Computed values

NiSi₂ (Fm3̄m) (at 3 GPa) was studied in GGA-PBE (remark: without LO-TO splitting), where its highest zone-center phonon equals 325 cm-1.